methylated a-SiO2 (SiOCH model, 2.8 Si-CH3/nm², 1.4 OH/nm²) after the reaction O-H* + MoOF4 → O-MoOF3* + HF, reaction MoOF3* + H2 → MoHF3(OH)*, slab cell with a surface area of 1.45 nm² by r2SCAN+rVV10 (remark: one patch of a glass that a learned potential made; the reference surface relaxed to a lower form; the slab may have a lower form) => newly formed H-O bond length in the product 0.98 Å, newly formed Mo-H bond length in the product 1.67 Å